Computed values

Crystal & System & Method & Remark & In 3d XPS binding energy shift vs. the mean over In atoms in the defect-free film [eV] \\
\hline
non-crystalline InGaZnO4 & In atom (with a share of the trapped electrons; neighbours O at 2.15, 2.29, 2.32 and 2.40 Å; nearest metal Zn at 2.73 Å; 2.06 Å from the defect) at an O vacancy (charge 0; the missing O was bonded to 2 In, 1 Ga and 1 Zn; nearest metals In at 2.1 Å, Zn at 2.2 Å, In at 2.3 Å, Ga at 2.4 Å and Zn at 3.3 Å) & HSE06 ΔSCF on r²SCAN geometries & not checked against measurements; a learned potential made the glass & -0.62 \\